Calculated properties

formula & space group & system & theory & remark & result \\
\hline
CoH(PF3)4 adsorbed on Co/Si-terminated CoSi(100) precovered with 10.2 H per nm² & - & 1.56 nm² cell & RPBE//rev-vdW-DF2 & the same calculation in rev-vdW-DF2 missed its lab check on clean surfaces & E$_{ad}$ (negative = bound) 0.27 eV; E$_{ads}$ − E$_{ads}$(clean surface), positive if weaker -0.31 eV \\
amorphous SiO$_{2}$ with an amorphous Hf$_{0.5}$Zr$_{0.5}$O$_{2}$ overlayer & - & Zr atom (bonded to 5 O at 2.01 to 2.33 Å and 1 Hf at 3.63 Å; 1.9 Å from the defect's centre; 3.7 Å into the amorphous Hf0.5Zr0.5O2 from the interface) at an O vacancy (charge 0; 2.7 Å into the amorphous Hf0.5Zr0.5O2 from the interface) in a stack & HSE06 ΔSCF & atoms' shifts narrowly missed their lab check; one small model of the interface & ΔBE(Zr 3d) vs. the interior mean of defect-free amorphous Hf$_{0.5}$Zr$_{0.5}$O$_{2}$ -1.14 eV \\
AlSb(110) surface without adsorbates & - & reaction Si2H6(g) → SiH3* + SiH3* (dissociative adsorption; SiH3 goes to the Sb atom and SiH3 to the Al atom) at two bonded surface atoms (bare Al and bare Sb), lateral cell area of 1.61 nm² & transition-state theory on RPBE//r2SCAN+rVV10 & r2SCAN+rVV10 missed its lab check on barriers & log10 of the number of barrier crossings per second per free site from the gas at 1 Torr, 400 °C -8.6; log10 of the number of barrier crossings per second per free site from the gas at 1 Torr, 550 °C -6.7; log10 of the number of barrier crossings per second per free site from the gas at 1 Torr, 700 °C -5.3 \\
grain-boundary diffusion of Cl along the (10$\bar{1}$2)[1$\bar{2}$10] symmetric tilt boundary of hcp Ru & - & - & DFT-PBEsol & the same calculation in r2SCAN missed its lab check & segregation energy referenced to the solute's lowest-energy site in bulk Ru (negative values favor segregation) -1.09 eV \\
clean MgO(100) surface & - & ordered monolayer of the phosphonic acid C8H19O3P (R-PO(OH)2 → RPO3H* + H*, R = octyl, H* on a surface anion), surface density 3.25 molecules per nm², 2 in each cell & rev-vdW-DF2 & not checked against measurements & average reaction energy per adsorbate (uncoated surface and gas as reference, negative = favourable) -2.81 eV; area-normalised energy of reaction between the uncoated substrate and the vapour (negative when exothermic) -9.1 eV/nm² \\
AlCl3 adsorbed on Al/Ni-terminated NiAl(110) precovered with 2.4 acac per nm² & - & 1.64 nm² cell, acac: acetylacetonate & rev-vdW-DF2 & - & shortest interfacial Al–Ni bond, adsorbate Al to surface Ni 2.37 Å; shortest adsorbate-surface Al-Al bond length 3.05 Å; shortest interfacial Cl–Al bond, adsorbate Cl to surface Al 2.43 Å; max. Al-Cl bond length (adsorbate) 2.35 Å \\
vacuum-separated Hf$_{0.5}$Zr$_{0.5}$O$_{2}$ (101) slab containing 8 cation planes and constructed from the non-centrosymmetric orthorhombic structure (space group Pca2_1) & - & c-axis polarization, alternating hafnium and zirconium planes, NH$_{3}$ uptake of 1 per 37 Å² per side & PBEsol on r2SCAN+rVV10 geometries & not checked against measurements; it may have no barrier to the lower form; sensitive to the arrangement of H; only metastable & vacuum-level shift on going from the negatively to the positively polarised face -1.70 eV \\
Cu & Fm$\bar{3}$m, No. 225 & (111) cleavage with Ag replacing Cu atoms at the fracture plane, silver sheet concentration 18.09/nm², equivalent to 1 in each primitive planar cell, neutral supercell, split at an interlayer distance of 2.06 Å & DFT-r2SCAN & this method missed its lab check & change in relaxed work of separation per Ag atom (bulk-to-surface segregation energy, negative if embrittling) -0.36 eV; change in relaxed work of separation ΔW$_{sep}$/W$_{sep}$,0 relative to the pure crystal -32.8 % \\
amorphous InGaZnO4 of low density (5.53 g/cm³) & - & In atom (bonded to 5 O; 3.21 Å from the defect) at an O vacancy holding one H (charge -1; as H on metal; the missing O was bonded to 1 Ga and 2 Zn; nearest metals Zn at 1.2 Å, Zn at 1.8 Å, Ga at 1.9 Å, Zn at 3.3 Å and Ga at 3.8 Å) & HSE06 on r2SCAN geometries & such values missed their lab check, which had only other elements; a learned potential made the glass; it may ionize in a larger cell; metals trap two of the electrons, and in HSE06 such forms are almost never as stable as charge +1; the sign means little, as η is near 1 & nuclear quadrupole interaction constant C_Q(¹¹⁵In) 194 MHz \\
atomic O overlayer on Ir(111) & - & O areal density 15.5 atoms nm⁻² & rev-vdW-DF2 & this method missed its lab check on pure metals; metastable, as a structure with a displaced host atom lies lower & ⟨E$_{ads}$⟩ per O, reference H$_{2}$O(g) − H$_{2}$(g), negative if exothermic 1.26 eV \\
corundum (Al$_{2}$O$_{3}$) & - & interstitial Pt atom, total magnetic moment 1 μB for q = -1 and 0 μB for q = -2, metastable configuration at q = -2 & DD-r2SCAN & one charge is never the lowest (negative U); such values missed their lab check & vertical PL energy, conduction band electron captured by the defect at q = -1 1.27 eV; E$_{abs}$ for electron photoemission to the conduction band from q = -2 (vertical) 4.64 eV; vertical transition energy for radiative hole capture, initial charge state -2 5.50 eV; Franck-Condon photoionization energy for hole release from charge -1 8.88 eV \\
an O vacancy near the interface of amorphous Y2O3 on amorphous SiO2 & - & 3.0 Å into the amorphous SiO2 from interface 1, at a site bonded to 2 Si & DFT-HSE06 & one site in one model; this method missed its lab check & isotropic 29Si hyperfine splitting constant of the atom bearing the most spin density, in the +1 charge state -228.7 MHz \\
Ge dangling bond with two Ge and one O back bonds near the Ge(001)/SiO$_{2}$ interface & - & 0.6 Å into the Ge from interface 1, total charge 0, reaction: Ge• + HCl → Ge-Cl + H & HISS + transition-state theory with a kT/h prefactor & one path at one site in one model; a route with other bond changes is lower; the released atom ends up bonded, not free; an end point may not be fully relaxed; may include a change elsewhere in the stack; more than one step, with one saddle converged; not checked against measurements & log10 of the reverse-reaction rate per second with zero-point vibrational energy correction, 125 °C 2.3; log10 of the reverse-reaction rate per second with zero-point vibrational energy correction, 400 °C 6.8 \\
amorphous InGaZnO$_{4}$ with an amorphous Al$_{2}$O$_{3}$ overlayer & - & added F atom (bonded to 2 Al at 1.83 to 1.98 Å with an angle of 134°; 0.1 Å into the amorphous Al2O3 from the interface) at an O vacancy with added 2 F (charge 0; 0.5 Å into the amorphous Al2O3 from the interface) in a stack & r2SCAN ΔSCF on HSE06 geometries & atoms' shifts narrowly missed their lab check; one small model of the interface; includes a wider rearrangement of the stack; atoms move off their sites & core-level F 1s binding energy (on a scale that puts the mean O 1s line of the amorphous Al2O3 at 531 eV, calibrated to one measured line of each element) 685.93 eV \\
protonolysis reaction Mo(CH$_{3}$O)$_{2}$F$_{4}$(g) + CH$_{3}$OH(g) → Mo(CH$_{3}$O)$_{3}$F$_{3}$(g) + HF(g) & - & - & transition-state theory with Eckart tunneling on PBE0-D3(BJ)//ωB97X-D3(BJ) & the same calculation in ωB97M-V missed its lab check on rates & log10 k at 100 °C (high-pressure limit, k in cm³ molecule⁻¹ s⁻¹) -21.4; log10 k at 200 °C (high-pressure limit, k in cm³ molecule⁻¹ s⁻¹) -20.1; log10 k at 300 °C (high-pressure limit, k in cm³ molecule⁻¹ s⁻¹) -19.2; log10 k at 400 °C (high-pressure limit, k in cm³ molecule⁻¹ s⁻¹) -18.5 \\
α-GaN & - & Ca atom occupying a Ga lattice site next to a Cd atom occupying a Ga lattice site, charge -1, spin 1/2, about Cs symmetry, nucleus: Ga with 4 N at 1.90 to 1.94 Å, 1.9 Å from the atom with the most spin, mean of 2 alike & r2SCAN on HSE06 geometries & - & e²qQ/h for ⁶⁹Ga 10.3 MHz; integrated spin magnetization in the atom's Voronoi volume -0.006 electrons \\
HfO2 & Pca21 & In on Hf's site, net spin 1 μB at charge -2 and 0 μB at charge -3 & DFT-r2SCAN & one charge is never the lowest (negative U); the same atoms are lower as another defect & mass-weighted atomic displacement between the relaxed -2 and -3 charge states 6.24 amu^½ Å; max. atomic displacement, -2/-3 0.60 Å \\
aqueous oxidation of the Ge-Ge bond of Ge(OH)2-Ge on an edge of a ten-atom cage cut from germanium and capped with H, as on a (100) face (a cluster model of germanium) by H2O2 & - & 3 additional explicit water molecules, 1 M etchant, stepwise oxidation, alternative to the lowest pathway found & ωB97M-V/C-PCM//B3LYP-D4 & this method missed its lab check; ωB97M-V's barriers for Ge and SiGe are far above those from measured etch rates & ΔG‡(25 °C, largest rise from reactants or any earlier minimum) 142.1 kJ/mol \\
reaction NiCp2* → Ni(cyclo[CCHCHCHCH])(Cp)* + H* on Ni/Si-terminated NiSi(111) precovered with 2.6 N(CH3)2 per nm² & - & lateral cell area: 1.54 nm² & rev-vdW-DF2 & this method missed its lab check on clean surfaces' barriers; any barrier to entering the layer is left out & saddle-point energy with respect to the gaseous reactant -0.38 eV \\
TaCl$_{5}$···CH$_{3}$SH precursor complex on the gas-phase protolysis pathway to Ta(CH$_{3}$S)Cl$_{4}$ + HCl & - & multiplicity = 1 & ωB97M-V//ωB97X-D3(BJ) & not checked against measurements & H − H(separated reactants) at 298 K -72.8 kJ/mol \\
α-cristobalite SiO$_{2}$(101) with 4.9 Q³ silanols/nm² & - & Zn atom (in C6H18SbSi2Zn; bonded to Sb, and to O of the surface) of the adsorbed product of the step O-ZnCl* + Sb(SiMe3)3 → O-Zn(Sb(SiMe3)2)* + SiMe3Cl (earlier: ZnCl2 binds at O-H and loses Cl as HCl), adsorption density 0.61 nm⁻² & r2SCAN ΔSCF on r2SCAN+rVV10 geometries & its lab check passed, but had no case like this; its calibration, in a metal, may not carry over; the product may have lower forms; less sure, as electrons probably drifted into a level that the hole pulls down & E$_{B}$(Zn 2p3/2) (adsorbate-free surface E$_{vac}$ = 0, calibrated to one experimental line) 1027.87 eV \\
solid Ga(C13H25N2)(Me)2 (C13H25N2 has SMILES CC(=CC(C)=NC(C)(C)C)[N-]C(C)(C)C) & - & molecular crystal, space group Fdd2, 2 formula units per primitive cell, hypothetical packing copied from the Al analogue & rev-vdW-DF2 & this method missed its lab check on differences between like compounds; this functional's sublimation energies depend on the pseudopotentials & static sublimation energy without vibrational contributions 115.0 kJ/mol; enthalpy of sublimation at 298 K, estimated as the static sublimation energy minus 2RT 110.0 kJ/mol; E(unrelaxed isolated molecule) − E(crystal per molecule) 117.1 kJ/mol; ΔE$_{intra}$ (crystal conformation → relaxed gas-phase conformation) -2.1 kJ/mol \\
RhSi & Pnma & interstitial I, most stable site, I taken from I2 gas & PBEsol on rescaled r2SCAN geometries & not checked against measurements; the lowest interstitial has a host atom off its site, which may take a high barrier to reach; the small cell strains the interstitial, raising its energy & solution energy without ZPE correction 5.82 eV; energy of dissolution (r2SCAN ZPVE included) 5.85 eV \\
Si$_{2}$CN$_{4}$ & Aea2, No. 41 & Nb atom occupying a C lattice site & DFT-HSE06 & - & r$_{min}$(Nb–N), charge state q = -3 1.82 Å; niobium displacement from the lattice site in the -3 charge state 1.29 Å \\
amorphous oxide of Ga and Zn in the atomic ratio 1:1 & - & O atom (bonded to 2 Ga and 2 Zn; 3.37 Å from the defect) at an O vacancy (charge +2; the missing O was bonded to 1 Ga and 3 Zn; nearest metals Ga at 2.2 Å, Zn at 2.7 Å, Zn at 2.8 Å, Zn at 2.8 Å and Zn at 3.1 Å) & DFT-r2SCAN & not checked against measurements; a learned potential made the glass; includes a lasting rearrangement of the glass; without the cell's charged background, about 0.2 eV higher per unit of positive charge; with the core hole its sign may differ & ΔE$_{B}$(O 1s, initial state) with respect to the pristine-film O average 0.56 eV; initial-state O 1s core-level shift (CLS) from the same atom's binding energy in the pristine structure 0.11 eV \\
OH-terminated m-ZrO$_{2}$($\bar{1}$11) (4.5 bridging OH nm⁻²) & - & surface O atom (bonded to H and 2 Zr, and to Si of the adsorbate; 0.2 Å above the adsorbate-free surface's top heavy atom) beside intact adsorbed trisilylamine, adsorption density 0.75 nm⁻² & PBEsol ΔSCF on r2SCAN+rVV10 geometries & its lab check passed, but had no case like this & E$_{B}$(O 1s) (adsorbate-free surface E$_{vac}$ = 0, calibrated to one experimental line) 536.83 eV; oxygen 1s core-electron binding energy shift (ΔCEBE) from the same level in the substrate 2.00 eV \\
the reaction SiH2I2* → SiH2I* + I* on Si-terminated tetragonal MoSi2(112) precovered with 8.1 Cl per nm² & - & 1.24 nm² cell & optB88-vdW//rev-vdW-DF2 & the same calculation in rev-vdW-DF2 missed its lab check on clean surfaces' barriers; the layer has a lower arrangement that the search missed; the surface itself rearranges; the layer rearranges into a higher form than its reference, and a lower one may exist; may include a further rebuilding of the surface; the barrier may be too low, as DFT didn't follow the whole path & saddle-point energy with respect to the gaseous reactant 1.66 eV \\
Si–H oxidation reaction of SiH(OH)$_{2}$-H with the HO$_{2}$⁻ ion in aqueous solution & - & 3 extra explicit H2O, [etchant] = 1 M, multistep oxidation pathway & DLPNO-CCSD(T)/CBS//B3LYP-D4 plus ωB97M-V/SMD solvation & this method missed its lab check & relative Gibbs energy of the pre-reactive complex (25 °C, separated reactants as zero) -11.7 kJ/mol; activation free energy from the separated reactants to the first transition state (Si–O bond formation) at 25 °C 23.7 kJ/mol; relative Gibbs energy of the intermediate adduct (25 °C, separated reactants taken as zero) 0.3 kJ/mol; Gibbs free energy change from the separate reactants to transition state 2 (O–H bond formation, Si–H and O–O bond rupture, H transfer) at 25 °C 39.8 kJ/mol; Gibbs free energy of the product complex relative to the separated reactants at 25 °C -461.2 kJ/mol \\
Zr adatom on a free-standing 1H-MoTe$_{2}$ monolayer with a V_Te2 column vacancy (top and bottom Te of the same column missing) & - & - & r2SCAN+rVV10 & this method missed its lab check; at its deepest site the atom has taken the place of one Mo, which it pushed off & E$_{b}$ at the lowest-energy site, relative to the free atom (positive = bound) 6.26 eV; lowest-energy-site energy with respect to bulk zirconium -0.30 eV; energy of the most strongly bound site measured from the adatom state on the pristine sheet -4.01 eV \\
amorphous oxide of In and Ga in the atomic ratio 1:5 & - & O atom (neighbours Ga at 1.78 Å (which has 4 O), Ga at 1.79 Å (4 O); 3.26 Å from the defect) at an O vacancy (charge 0; the missing O was bonded to 1 In and 2 Ga; nearest metals Ga at 1.4 Å, In at 2.0 Å, Ga at 2.7 Å, Ga at 2.9 Å and Ga at 3.3 Å), broadening width 1 eV, energies corrected to reproduce the experimental peak in ZnO & r2SCAN with a full core hole & not checked against measurements; a learned potential made the glass & O K-edge XANES peak height (absolute cross section, peak 1 of 2) 0.95 Mb; O K-edge XANES peak height (absolute cross section, 2nd of 2 peaks) 0.42 Mb \\
the reaction Mo2N(s) + MoO2Cl2(g) → MoCl2(s) + MoO2(s) + MoN(s) & - & - & r2SCAN+rVV10//rev-vdW-DF2 & this method missed its lab check, putting depositions too far uphill & ΔE$_{rxn}$ (electronic) -2.93 eV; Gibbs free energy of reaction at 200 °C and 1 bar partial pressure of each gas -1.68 eV; Gibbs free energy of reaction at 300 °C and 1 bar partial pressure of each gas -1.43 eV; Gibbs free energy of reaction at 400 °C and 1 bar partial pressure of each gas -1.18 eV \\
rutile TiO$_{2}$ & - & Fe atom occupying a Ti lattice site, charge -1, spin 5/2, about D2h symmetry, nucleus: Ti with 6 O at 1.92 to 2.00 Å, 2.96 Å from the atom with the most spin, mean of 2 alike & PBEsol on HSE06 geometries & - & integrated spin magnetization in the atom's Voronoi volume 0.010 electrons \\